Compound	Space group	Functional	Cell length a [Å]	Length of lattice vector c [Å]
Ga5Al2PAs6	I-4m2	GGA-PBEsol	3.987	39.35